trigonal Ba2Cu [P-3m1, no. 164]; SOGGA; energy of formation: 0.13 eV per atom
triclinic ordered P2Se0.5S0.5 [P-1, no. 2]; r2SCAN+D3(BJ); density: 3.199 g/cm³; mean distance to the nearest neighbour: 2.215 Å; lattice constant a: 6.218 Å; lattice constant b: 6.222 Å; lattice constant c: 7.608 Å; mean distance from Se to its 2 nearest neighbours: 2.323 Å
trigonal ordered Mg0.5Hg0.5S [P3m1, no. 156], +0.75% uniaxial strain along [1-100]; PBEsol; lowest optical phonon at the zone centre (negative if imaginary): 23.29 cm⁻¹
monoclinic WHfSi2 [P2_1/m, no. 11]; PBEsol; resistivity at 300 K: 60.2 μΩ cm
monoclinic Ti2NbV2Fe [C2/m, no. 12], -3% biaxial strain in the (100) plane; LDA (remark: doubtful: the average over energy may be far from the value at the Fermi level itself, and can even change the other way); density of states within about 0.2 eV of the Fermi level: 0.906 states/eV per atom
tetragonal Ca4ZnIn [P4/mmm, no. 123]; HSE06 (remark: doubtful: it includes the strain energy of another functional's geometry); energy of formation: -0.23 eV per atom
orthorhombic MgSbAs [I2_12_12_1, no. 24]; rMS-RPBEl; energy of formation: -0.27 eV per atom
orthorhombic ScWO4 [Cmmm, no. 65]; mBEEF; density of states within about 0.2 eV of the Fermi level: 0.299 states/eV per atom
tetragonal CoMn3Ni4 [P4/mmm, no. 123], +2.4% uniaxial strain along [110], other dimensions held; LDA (remark: not the ground state); net moment: 0.92 μB per atom
Au3SnBi2 [I4/mmm]; optB88-vdW; energy of formation: 0.00 eV per atom
cubic In2MnHgF6 [Fm-3m, no. 225]; PBEsol+SOC; net moment: 0.30 μB per atom
ZrHfMo [I4mm]; r2SCAN; density of states within about 0.2 eV of the Fermi level: 1.396 states/eV per atom; mean Fermi velocity: 3.221 10⁵ m/s; Drude plasma energy (mean over directions): 5.094 eV; Drude plasma energy (in the basal plane): 5.466 eV; Drude plasma energy (along c): 4.252 eV; resistivity times mean free path, ρλ (mean over directions): 7.473 10⁻¹⁶ Ω m²